Computed values

r2SCAN + T-matrix and Boltzmann transport run on MgO (space group Fm-3m), Pb on Mg's site, charge +2, no free-carrier scattering (remark: this method missed its lab check on dopants that give free carriers; the defect's scattering is probably a little low) finished: defect concentration nd that lowers κL by 10% at 300 K = 1.4e+19 per cm³, defect concentration nd that lowers κL by 50% at 300 K = 2e+20 per cm³
HSE06 (partly with r2SCAN force constants) + T-matrix and Boltzmann transport run on zinc-blende ZnTe, arsenic at the tellurium position, charge -1, no free-carrier scattering (remark: the same calculation in r2SCAN missed its lab check on dopants that give free carriers; the defect's scattering is probably a little low) finished: defect concentration nd that lowers κL by 10% at 300 K = 9.6e+19 per cm³
r2SCAN + T-matrix and Boltzmann transport run on beta-Si3N4, bismuth at the silicon position, charge -1, Bi relaxed off the site, like an interstitial beside a vacancy, no free-carrier scattering, averaged over directions (remark: this method missed its lab check on dopants that give free carriers; the defect's scattering is probably a little low; this method makes the pure crystal's conductivity far too high; a defect's relative effect may be much too large) finished: defect concentration nd that lowers κL by 10% at 300 K = 1.4e+18 per cm³, defect concentration nd that lowers κL by 50% at 300 K = 2.4e+19 per cm³
PBEsol (partly with r2SCAN force constants) + T-matrix and Boltzmann transport run on 4H-SiC, calcium at the carbon position, 4H polytype, hexagonal (h) C site, charge +3, 1 unpaired electron, Ca relaxed off the site, no free-carrier scattering, averaged over directions (remark: the same calculation in r2SCAN missed its lab check on dopants that give free carriers; the defect's scattering is probably a little low; leaves out scattering by the defect's spin or reorientation; may not be converged in the phonon mesh; rough, as its electronic state depends on the k-points) finished: defect concentration nd that lowers κL by 10% at 300 K = 1.8e+18 per cm³, defect concentration nd that lowers κL by 50% at 300 K = 2.8e+19 per cm³